First-principles data

Li2TeI6 [R-3] by optB86b-vdW → heat of formation -0.64 eV atom⁻¹
Be3O2F2 [Cmc21] by r²SCAN+rVV10 (remark: without LO-TO splitting) → maximum zone-center phonon frequency (no LO-TO splitting) 1034 1/cm
ThCeN2 [P4/nmm] by r2SCAN meta-GGA → theoretical bandgap energy 0.00 eV
LiBeSO4F [C2] by HSE06 hybrid DFT → heat of formation -2.20 eV atom⁻¹
CaNa2S2 [Pbcn] by r²SCAN+rVV10 → heat of formation -1.60 eV atom⁻¹
Li5CSe2 [C2/m] by HSE06 hybrid DFT → theoretical min. direct gap 3.72 eV
Al2ZnGeN4 [Cmc21] by r2SCAN meta-GGA → volume per atom 10.8 Å^3/atom
Ga2Na2As2O [P-6m2] by HSE06 hybrid DFT → theoretical bandgap energy 1.54 eV